Simulation summary

Compound & Space group & Functional & Result \\
\hline
Rb4K3O2I3 & Immm & r2SCAN+rVV10 & mean atoms-in-molecules (AIM) basin volume for Rb 29.1 Å^3; mean atoms-in-molecules (AIM) basin volume for K 22.5 Å^3; mean atoms-in-molecules (AIM) basin volume for O 21.4 Å^3; mean atoms-in-molecules (AIM) basin volume for I 60.4 Å^3 \\
tetragonal PrOs2Si2 & No. 139 & DFT (r2SCAN) & mean atoms-in-molecules (AIM) basin volume for Pr 18.8 Å^3; mean atoms-in-molecules (AIM) basin volume for Os 21.7 Å^3; mean atoms-in-molecules (AIM) basin volume for Si 12.9 Å^3 \\